DFT results

Within r2SCAN+rVV10, P6₃/mmc Cd (0001) grown on I4̄2d AgAlS₂ (110) (remark: this method failed a lab check: work of separation) is found to have an interface separation energy of 0.44 J/m².